Calculated properties

At the r²SCAN level, Ca₂GeB₂O₇ (No. 113) shows a highest infrared-active longitudinal optical mode frequency of 1308 cm^-1.